According to r2SCAN meta-GGA, LaCrB4 in Pbam has a largest local spin moment inside an integration sphere of 1.89 μ_B and an energy difference E_non-AM − E_AM between the most stable non-altermagnetic and altermagnetic orders of -244 meV per magnetic atom.

According to r2SCAN+U+rVV10, KTlCoCl4 in P21/m has a largest local spin moment inside an integration sphere of 2.57 μ_B.

According to r2SCAN+U, CaMnMo2O8 in I-4m2 has a largest local spin moment inside an integration sphere of 4.36 μ_B.

According to r2SCAN meta-GGA, Na3S4U in P2/c has a largest local spin moment inside an integration sphere of 1.19 μ_B.

At the r2SCAN+U level, Ba3CdPu2O9 in P321 shows a largest local spin moment inside an integration sphere of 2.74 μ_B, an average spin splitting within 1 eV below the valence band maximum of 0.012 eV, an average spin splitting in the lowest 1 eV of unoccupied states of 0.002 eV and an energy difference E_non-AM − E_AM between the most stable non-altermagnetic and altermagnetic orders of 0.1 meV per magnetic atom.

According to r2SCAN meta-GGA, CuMnPt6 in Fm-3m has a largest local spin moment inside an integration sphere of 4.07 μ_B.

At the r2SCAN meta-GGA level, GdO7SbScY in Imma shows a largest local spin moment inside an integration sphere of 6.86 μ_B, an average spin splitting within 1 eV below the valence band maximum of 0.021 eV, an average spin splitting in the lowest 1 eV of unoccupied states of 0.013 eV and an energy difference E_non-AM − E_AM between the most stable non-altermagnetic and altermagnetic orders of 0.0 meV per magnetic atom.

At the r2SCAN+U level, Ce5Nb2O12 in C2/m shows a largest local spin moment inside an integration sphere of 0.97 μ_B.